* SrHfO₃ (P4/mbm, #127): DFT (LDA) calculated E_g 3.6 eV [observed: SrHfO3 (cubic perovskite, Pm-3m): band gap 6.1 eV]
* NiAgIn4 (I422): RPBE (remark: doubtful: it includes the strain energy of another functional's geometry) heat of formation 0.0 eV per atom
* Ti3V3Al2C4 (P-3m1): SevenNet-l3i5 (machine-learned potential) elastic stiffness coefficient c44 61.04 GPa
* InGa₂N₃ (R3, #146): PBE+D3(BJ) calculated E_g 0.9 eV
* Pb₃GeSe₄ (Pm3̄m, #221), on the lattice of Ba3GeSe4: DFT-PBEsol average nearest-neighbor distance ⟨d_NN⟩ 3.194 Å, mean Pb-site bond distance (CN = 6) 3.194 Å
* NaLiTaNbO₆ (R3, #146), +1.5% biaxial strain in the (0001) plane: DFT-PBEsol atomic volume 12 A^3/atom
* TiSi2O6 (C222): PBEsol+U atomic volume 16 A^3/atom
* InAl₃P₂As₂ (Pmm2, #25), +3% biaxial strain in the (010) plane, other dimensions held: DFT-PBEsol (remark: doubtful) orientationally averaged electronic relative permittivity ε_r,∞ 10.25
* Ti (P6/mmm, #191), +1% biaxial strain in the (10-10) plane: DFT-PBE lowest zone-center optical phonon frequency (negative if imaginary) 130.9 cm^-1
* ScInGeS (P3m1): RPBE near-Fermi-level density of states (DOS, window half-width ≈ 0.2 eV) 0.187 states/eV per atom, average v_F 2.709 10⁵ m/s
* CSi₃ (P3m1, #156): DFT-r2SCAN near-Fermi-level density of states (DOS, window half-width ≈ 0.2 eV) 0.201 states/eV per atom, average v_F 5.583 10⁵ m/s
* TiZr₂NbN₄ (Cmmm, #65): PET-MAD-S 1.6 (machine-learned potential) heat of formation -1.7 eV per atom